DFT results

LAK on r2SCAN geometries run on amorphous InGaZnO4, Ga atom (bonded to 4 O; 3.38 Å from the defect) at interstitial H (charge -1; as a hydroxyl; nearest metals Zn at 2.4 Å, Zn at 2.6 Å, In at 2.8 Å, In at 2.8 Å and In at 2.9 Å) (remark: such values missed their lab check; a learned potential made the glass; it may ionize in a larger cell; metals trap two of the electrons, and in HSE06 such forms are almost never as stable as charge +1) finished: ⁷¹Ga quadrupolar coupling constant C_Q = 10.7 MHz
r2SCAN with semicore states run on non-crystalline In-Ga oxide of metal composition In:Ga = 1:1, Ga atom (bonded to 5 O at 1.83 to 2.22 Å), defect-free, quenched sample 2 (remark: such values missed their lab check; a learned potential made the glass) finished: ⁷¹Ga quadrupolar coupling constant C_Q = 15.9 MHz